Simulation summary

Zr3GeO8 [I-42m] by PBE -> G 52 GPa, modulus of elasticity 144 GPa
Na3ICl2 [C2/c, no. 15] by PBE -> G 4.4 GPa, modulus of elasticity 12 GPa
CsCl-type ScZn by r2SCAN -> G 50 GPa, modulus of elasticity 126 GPa
Mg5TeO6(TeO3)2 [P1, no. 1] by r2SCAN+rVV10 -> G 34 GPa, modulus of elasticity 82 GPa
Lu2Ni3 [Cmce, no. 64] by r2SCAN -> G 35 GPa, modulus of elasticity 95 GPa
potassium iodide (KI) [Pm-3m, no. 221] by r2SCAN+rVV10 -> G 9 GPa, modulus of elasticity 22 GPa; vs observed: KI (Fm-3m): Young's modulus 15 GPa (polycrystal, 298 K); KI (rock salt, Fm-3m): shear modulus 5.97 GPa (single crystal, 295 K, Hill average of single-crystal constants, ultrasonic pulse)
GdNb4Ge [Cmcm, no. 63] by r2SCAN -> G 49 GPa, modulus of elasticity 131 GPa
ordered Rb0.5Li0.5Cl [Cmcm, no. 63] by r2SCAN -> G 10.2 GPa, modulus of elasticity 26 GPa